{"compound": "InP", "space_group": "F-43m", "system": "tensile loading in the [221] direction, uniaxial stress state", "method": "DFT (PBEsol)", "true stress at 22.5% tensile strain [GPa]": 10.3}
{"compound": "the gas-phase reaction TaCl4(NiPr2) → TaCl4(NHiPr) + propene", "method": "ωB97M-V//PBE0-D3(BJ)", "remark": "not checked against measurements", "reaction enthalpy at 298 K [kJ mol⁻¹]": 67.5, "Gibbs free energy change of the reaction at 298 K and 1 bar [kJ mol⁻¹]": 9, "Gibbs free energy change of the reaction at 500 K and 1 bar [kJ mol⁻¹]": -31, "Gibbs free energy change of the reaction at 700 K and 1 bar [kJ mol⁻¹]": -71}
{"compound": "Ni23B6", "space_group": "Fm-3m", "method": "optB88-vdW//rev-vdW-DF2", "remark": "not checked against measurements", "E_form [eV per atom]": -0.2}
{"compound": "reduced-density amorphous InGaZnO4 (ρ = 5.53 g cm⁻³)", "system": "O atom (bonded to 1 In, 1 Ga and 1 Zn; 3.37 Å from the defect) at an O vacancy holding one H (charge -1; as H on metal; the missing O was bonded to 1 Ga and 2 Zn; nearest metals Ga at 1.6 Å, Zn at 2.4 Å, Zn at 2.8 Å, Zn at 3.3 Å and Ga at 3.3 Å)", "method": "HSE06 on r2SCAN geometries", "remark": "such values missed their lab check; a learned potential made the glass; metals trap two of the electrons, and in HSE06 such forms are almost never as stable as charge +1", "nuclear quadrupole coupling constant C_Q of ¹⁷O [MHz]": 5.68}
{"compound": "splitting of a free CH2Br molecule into neutral CH2 and Br fragments", "method": "ωB97M-V//ωB97X-D3(BJ)", "remark": "not checked against measurements", "0 K bond dissociation energy [eV]": 3.35}
{"compound": "substitutional Zr at the Sc site 2.6 Å below the Al/Sc-terminated Al3Sc(111) surface", "method": "rev-vdW-DF2", "Zr height above the topmost atoms of the clean surface [Å]": -2.64, "Δr(Zr) relative to the lattice site [Å]": 0.05, "Zr–Al nearest-neighbour distance [Å]": 2.85, "atoms-in-molecules (AIM) charge of zirconium [e]": 0.73, "maximum host-atom displacement [Å]": 0.04}
{"compound": "OH-terminated a-SiO2 (rearranged) after substitution of F for 2.8 OH per nm²", "system": "1.45 nm^2 surface supercell", "method": "rev-vdW-DF2//r2SCAN+rVV10", "remark": "one patch of a glass that a learned potential made", "ΔV_vac relative to the unmodified surface, referenced to the bulk-like potential in the slab interior [eV]": 0.63}
{"compound": "SiTi", "space_group": "Pnma", "system": "freestanding [010]-oriented nanowire, 0.45 nm in diameter,, wire stoichiometry Ti2Si2, 4 atoms in the 1D unit cell", "method": "PBEsol on rescaled r2SCAN geometries", "remark": "a lower magnetic state may have been missed", "maximum atomic magnetic moment [Bohr magnetons]": 1.07, "lowest site magnetic moment (largest moment taken as positive) [Bohr magnetons]": 0.00, "net total of the atom-resolved magnetic moments (4-atom cell) [Bohr magnetons]": 2.14}
{"compound": "nucleophilic cleavage by F⁻ of the Si–N bond in the Si(NH2)2F-NHSiH3 cluster model of Si3N4 in aqueous media", "system": "microsolvated by 2 extra waters, 1 mol/L etchant, associative route", "method": "DLPNO-CCSD(T)/CBS//B3LYP-D4 plus ωB97M-V/SMD solvation", "remark": "this method missed its lab check", "ΔG of the reactant complex vs. separated reactants (25 °C) [kJ mol⁻¹]": 26.0, "first transition-state free energy with respect to infinitely separated reactants (silicon–oxygen bond formation and hydrogen transfer, 25 °C) [kJ mol⁻¹]": 78.5, "relative Gibbs energy of intermediate 1 (adduct, 25 °C, separated reactants = 0) [kJ mol⁻¹]": 40.3, "G(TS2, 2 H transfers) − G(separated reactants) at 25 °C [kJ mol⁻¹]": 54.3, "free energy of intermediate 2 (an adduct) with respect to the isolated reactants at 25 °C [kJ mol⁻¹]": -8.4, "relative Gibbs energy of the third transition state (Si-F bond formation, 25 °C, separated reactants = 0) [kJ mol⁻¹]": 61.0}
{"compound": "baddeleyite-type HfO2", "system": "complex formed by an interstitial hydrogen atom and nitrogen incorporated on the oxygen sublattice, charge +2, at a 3-fold site of O, C1 symmetry, local vibrational mode: the 3rd highest of 3, mainly a stretch of O-N", "method": "DFT (r2SCAN)", "remark": "its lab check passed, but had no case like this", "H→D isotope shift of the defect's harmonic vibrational frequency [cm-1]": -7.6, "H/D wavenumber ratio in the harmonic approximation on deuteration of the defect": 1.009, "isotopic shift in harmonic frequency on replacing the defect's ¹⁴N with ¹⁵N [cm-1]": -13.9, "change in harmonic vibrational frequency on ¹⁸O labelling of one ¹⁶O lying 1.49 Å from the N of the defect [cm-1]": -17.1}
{"compound": "surface decomposition of SiH3F* to SiH3* + F* on the Si termination of tetragonal-phase MoSi2(112)", "method": "RPBE//rev-vdW-DF2", "activation energy from the adsorbed reactant [eV]": 0.85, "apparent activation energy relative to the gas-phase reactant [eV]": 0.93}
{"compound": "ring-opening reaction of cyclo[CCCH2CH2CCCH2CH]* to adsorbed CCH2CH2CCCH2CHC over Ir(111)", "method": "harmonic transition-state theory on rev-vdW-DF2", "remark": "this method missed its lab check on barriers", "log10 of the forward rate coefficient in s⁻¹ at 200 °C": 2.8, "log10 of the forward rate coefficient in s⁻¹ at 300 °C": 4.6, "log10 of the forward rate coefficient in s⁻¹ at 400 °C": 5.9, "base-10 logarithm of the reverse reaction rate constant in s⁻¹ at 300 °C": -2.9}
{"compound": "clean NiAl(110)", "system": "surface Ni atom (bonded to 6 Al and 4 Ni, and to C of the adsorbate; level with the adsorbate-free surface's top heavy atom) beside reacted CO2 (split into O (on Al and Ni) and CO (on Ni)), at a coverage of 1.08/nm²", "method": "r2SCAN on r2SCAN+rVV10 geometries", "remark": "other products may be lower", "Q_Bader of Ni (ground state) [e]": -1.23, "Q_Bader of Ni (final state, incl. core-hole charge) [e]": -0.60}
{"compound": "the aqueous oxidation of the Si-Si bond of SiH(GeH3)2-SiH3 (a cluster model of SiGe) by HO2⁻", "system": "3 further explicit waters, etchant at 1 mol/L, multistep oxidation", "method": "r2SCAN-D4/SMD//B3LYP-D4", "remark": "this method missed its lab check", "ΔG of the reactant complex vs. separated reactants (25 °C) [kJ mol⁻¹]": 28.0, "activation free energy from the separated reactants to the first transition state (Si–O bond formation) at 25 °C [kJ mol⁻¹]": 37.4, "free energy of the intermediate before bond cleavage with respect to the isolated reactants at 25 °C [kJ mol⁻¹]": 17.4, "Gibbs free energy of TS2 (Si–O bond formation, Si–Si and O–O bond cleavage) relative to the separated reactants at 25 °C [kJ mol⁻¹]": 20.5, "relative free energy of the product complex (PC) at 25 °C, with the sum of the isolated reactants set to zero [kJ mol⁻¹]": -475.4}
{"compound": "amorphous In-Ga-Zn oxide (In:Ga:Zn = 1:3:6)", "system": "O atom (bonded to 2 Ga and 2 Zn; 2.51 Å from the defect) at an O vacancy (charge +2; the missing O was bonded to 1 Ga and 2 Zn; nearest metals Zn at 1.9 Å, Ga at 2.4 Å, Zn at 2.5 Å, Ga at 2.8 Å and Zn at 3.6 Å)", "method": "LAK on r2SCAN geometries", "remark": "such values missed their lab check; a learned potential made the glass", "nuclear quadrupole coupling constant C_Q of ¹⁷O [MHz]": 2.25}
{"compound": "amorphous In-Ga-Zn oxide (In:Ga:Zn = 1:4:1)", "system": "O atom (neighbours Ga at 1.84 Å (which has 4 O), Ga at 1.89 Å (3 O), Zn at 2.14 Å (4 O), Zn at 2.24 Å (5 O); 5.15 Å from the defect) at an O vacancy holding one H (charge 0; as H on metal; the missing O was bonded to 1 In and 3 Ga; nearest metals Ga at 1.8 Å, Ga at 2.0 Å, Ga at 2.4 Å, In at 2.5 Å and Ga at 3.3 Å)", "method": "HSE06 on r2SCAN geometries", "remark": "a learned potential made the glass; this form is never the stable one in HSE06", "s-channel spin population in the atom's projector augmented-wave sphere [electrons]": 0.005, "p-orbital spin population in the atom's PAW sphere [electrons]": 0.049}